DFT results

## the gas-phase ion-pair formation e⁻ + AlH2(nBu) → AlH2⁻ + nBu⁺ (rearranged) + e⁻
ωB97M-V//ωB97X-D3(BJ) results
remark: not checked against measurements
thermochemical threshold energy at 0 K: 9.25 eV